First-principles data

r²SCAN gives orthorhombic LaScAl2O6 (Imm2) a volume per atom of 10.3 Å3/atom.
PBEsol predicts that the (001) surface of AuGa (Pnma) (12.9 Å film) (remark: doubtful: it includes the strain energy of another functional's geometry) has a surface energy per unit area of 1.05 J m-2.
PBE+D3 gives monoclinic ordered Mg0.25Zn0.75O (Cm) (remark: doubtful: it includes the strain energy of another functional's geometry) an E_f of -1.78 eV atom⁻¹.
r2SCAN+rVV10 gives a neutral indium vacancy (V_In) (site 2 of 6) in rhombohedral GaIn6P7 (R3m) (42-atom supercell, referenced to the pure elements) (remark: doubtful: it includes the strain energy of another functional's geometry) a ΔEf of 4.65 eV.
LDA gives As substituting for Si (site 1 of 3) in Sn4GeSi3 (Pmm2) (16.7% As) (remark: doubtful) a total spin magnetic moment of the cell of 0.156 μ_B and a maximum atom-resolved spin moment of 0.015 μ_B.
PBEsol predicts that the (001) surface of rock-salt BaO (Fm-3m) (8.4 Å film) has a calculated lowest direct bandgap of 2.208 eV. In experiments on bulk BaO (NaCl type, Fm-3m), the smallest direct gap is 3.98 eV (single crystal, 2 K, direct gap at X point).
PBE gives triclinic HfZrTi2O8 (P1) a ΔE_mix vs. Pc ZrTiO4 and Pc HfTiO4 of 0.121 meV/atom.
PBEsol+D3(BJ) gives the monoclinic ordered Ge0.5Si0.5O2(001) surface (P2_1/c) (thickness t = 9.3 Å) an EA of 4.55 eV.
PET-OMat-S (machine-learned potential) predicts that a germanium dopant on a silicon site (Ge_Si) in tetragonal WSi2 (1 in every 18 substituted) has an energy of substitution of 0.74 eV.
MACE-MPA-0 (machine-learned potential) gives a neutral Zn vacancy in Ag3Zn (Pm-3m) (32-atom cell, Ag-rich) a ΔEf of 0.71 eV.
PBEsol gives tetragonal Hf2CN (P4/mmm) an electronic density of states near the Fermi level (within about 0.2 eV) of 0.216 states/eV per atom and an average vF of 9.057 10⁵ m/s.
PET-OMat-S+D3(BJ) (machine-learned potential) gives a neutral indium vacancy (V_In) (site 2 of 2) in a sheet of BiIn2SbTe6 (20-atom supercell, referenced to the pure elements) a ΔEf of 1.42 eV.